* Sr2PbO4-type cadmium stannate, Cd_i^0, cell size N_atoms = 28: AK13 computed maximum gap around the Fermi energy 1.001 eV, computed occupied-unoccupied gap 0.000 eV
* Pt3Pd3S11Cl [C2/m, no. 12], pair in the middle configuration: PBE0 computed maximum gap around the Fermi energy 0.915 eV, computed occupied-unoccupied gap 0.000 eV
* kurgantaite SrCaH2B5O10Cl, Si_B (site 5 of 5), 1 in every 10 substituted: SCAN0 (remark: doubtful: a hybrid seldom loses a moment, so this one has probably kept a false state from its start) computed maximum gap around the Fermi energy 5.247 eV, computed occupied-unoccupied gap 0.000 eV, net μ_spin per cell 0.000 μ_B, largest local magnetic moment (spin contribution) 0.000 μ_B
* rhombohedral bismuth telluride [R-3m, no. 166]: DD-r2SCANH computed maximum gap around the Fermi energy 0.901 eV, computed occupied-unoccupied gap 0.901 eV; vs expt.: band gap 0.15 eV (0 K)